Calculations on Co6Si3Ge (space group Cm, #8) with r2SCAN yield a mean interatomic distance between silicon and its 8 nearest neighbouring atoms of 2.312 Å and a mean interatomic distance between germanium and its 8 nearest neighbouring atoms of 2.349 Å.